{"compound": "Cd2ZnS2Se", "space_group": "I-4m2", "system": "(001) biaxial strain, ε = +0.5%", "method": "Stillinger-Weber (force field)", "volume [Å³ per atom]": 24.0}
{"compound": "Mo2Se3Te", "space_group": "Imm2", "system": "(010) biaxial strain, ε = -1.5%", "method": "rev-vdW-DF2", "volume [Å³ per atom]": 21.3}
{"compound": "MgAuBi", "space_group": "P4/nmm", "method": "GGA-PBE", "density of states within about 0.2 eV of the Fermi level [states/eV per atom]": 0.246}
{"compound": "Ag4CuAl5", "space_group": "P-6m2", "method": "PET-MAD-S 1.6 (machine-learned potential)", "volume [Å³ per atom]": 15.9}
{"compound": "Sn2GeSiO8", "space_group": "Cmmm", "system": "under uniaxial strain of -2.4% in the [001] direction", "method": "GGA-PBEsol", "remark": "without LO-TO splitting", "top optical phonon [cm⁻¹]": 806}
{"compound": "Cd5SSe3Te", "space_group": "Imm2", "method": "GGA-PBE", "hole mass (harmonic mean over directions) [m_e]": 0.156}
{"compound": "KLaPt2Sb2", "space_group": "Pmm2", "system": "-1.5% equibiaxial strain in (001), other strain components zero", "method": "vdW-DF-cx", "density of states within about 0.2 eV of the Fermi level [states/eV per atom]": 0.548}
{"compound": "Sb2SeTe2", "system": "freestanding sheet, biaxially strained in plane by +2.25%", "method": "GGA-PBEsol", "mean electron mass [electron masses]": 0.09}
{"compound": "TaWSe2S2", "space_group": "P3m1", "method": "DFT-LDA", "calculated band gap [eV]": 0.00}
{"compound": "GeGa2Te4", "space_group": "R-3m", "system": "under 1.5 GPa", "method": "r2SCAN+D3(BJ)", "change in volume [%]": -4.354}
{"compound": "KBiZr2O6", "space_group": "Amm2", "method": "GGA-PBEsol", "density [g/cm³]": 6.099, "mean distance to the nearest neighbour [Å]": 2.137, "lattice constant a [Å]": 8.298, "lattice constant b [Å]": 5.800, "lattice constant c [Å]": 5.957, "mean distance from the Zr site to its 6 nearest neighbours [Å]": 2.098}
{"compound": "Ti2IrNiSi2", "space_group": "Pmn21", "system": "(100) biaxial strain, ε = -3%", "method": "GGA-PBEsol", "volume [Å³ per atom]": 13.2}
{"compound": "Ba4Nb2O9", "space_group": "P63/m", "system": "+2.4% biaxial strain in the (0001) plane", "method": "PET-MAD-S 1.6 (machine-learned potential)", "energy relative to the unstrained cell [meV/atom]": 8.833, "mean in-plane stress, positive in tension [GPa]": 3.282}
{"compound": "Ba5P4", "space_group": "Pnma", "method": "B3LYP", "calculated smallest direct gap [eV]": 2.340}
{"compound": "Ag2CuSn", "space_group": "Pmn21", "system": "under 10 GPa", "method": "DFT-LDA", "density of states within about 0.2 eV of the Fermi level [states/eV per atom]": 0.235}
{"compound": "Bi2OSe2", "system": "freestanding sheet", "method": "HSE06@PBE", "electron affinity [eV]": 4.20}
{"compound": "In2GaP3", "space_group": "Cmc21", "method": "DFT-LDA", "hole mass (harmonic mean over directions) [m_e]": 0.136}
{"compound": "WMoS2Se2", "space_group": "P-6m2", "system": "under uniaxial strain of +1.5% in the [1-100] direction, other dimensions fixed", "method": "DFT-LDA", "hole mass (harmonic mean over directions) [m_e]": 0.681}
{"compound": "HgMgC2O6", "space_group": "R-3", "method": "revPBE", "mean electron mass [electron masses]": 0.98}
{"compound": "HfSnSe4", "space_group": "P-4m2", "system": "at 0.5 GPa", "method": "GGA-PBE", "density of states within about 0.2 eV of the Fermi level [states/eV per atom]": 0.212}
{"compound": "PbHfO2S", "space_group": "P4/mmm", "system": "using the BaHfO2S cell parameters", "method": "GGA-PBEsol", "mean electron mass [electron masses]": 0.18}
{"compound": "SrTiO3", "space_group": "P4mm", "method": "HSEsol", "calculated smallest direct gap [eV]": 3.675, "experiment": "SrTiO3 (cubic perovskite, Pm-3m): smallest direct gap 3.75 eV"}
{"compound": "Sr2HfTiO6", "space_group": "Pmm2", "method": "GGA-PBEsol", "lattice constant a [Å]": 4.011, "lattice constant b [Å]": 7.932, "lattice constant c [Å]": 4.058, "density [g/cm³]": 6.400, "mean distance to the nearest neighbour [Å]": 2.087, "shortest distance from Hf to its first shell of neighbours [Å]": 1.996}
{"compound": "Fe5Co2Pt2Ni", "space_group": "P4/mmm", "system": "under uniaxial strain of -1% in the [110] direction", "method": "r2SCAN meta-GGA", "net moment [μB per atom]": 1.95}
{"compound": "InGaS2", "space_group": "R3m", "method": "PBE+D3(BJ)", "density [g/cm³]": 4.362, "mean distance to the nearest neighbour [Å]": 2.445, "lattice constant a [Å]": 3.728, "lattice constant c [Å]": 23.59, "mean distance from the S site to its 3 nearest neighbours [Å]": 2.445}
{"compound": "InAlPAs", "space_group": "R3m", "system": "(0001) biaxial strain, ε = +1%", "method": "PET-OMAD-S+D3(BJ) (machine-learned potential)", "energy relative to the unstrained cell [meV/atom]": 2.177, "mean in-plane stress, positive in tension [GPa]": 1.413}
{"compound": "Al2PAs", "space_group": "P-4m2", "system": "(001) biaxial strain, ε = -2.4%", "method": "PET-MAD-S 1.6 (machine-learned potential)", "volume [Å³ per atom]": 21.1}
{"compound": "AlBN2", "space_group": "R3m", "method": "r2SCAN meta-GGA", "remark": "without LO-TO splitting", "top optical phonon [cm⁻¹]": 1025}
{"compound": "BN", "system": "freestanding sheet", "method": "GGA-PBEsol", "electron affinity [eV]": 1.26}
{"compound": "TiVO4", "space_group": "I41md", "method": "r2SCAN meta-GGA", "net moment [μB per atom]": 0.17}
{"compound": "CsTlTiF6", "space_group": "P3m1", "method": "DFT-LDA", "calculated smallest direct gap [eV]": 4.071}
{"compound": "TiSSe", "space_group": "P3m1", "method": "vdW-DF-cx", "density of states within about 0.2 eV of the Fermi level [states/eV per atom]": 0.246, "mean Fermi velocity [10⁵ m/s]": 3.668}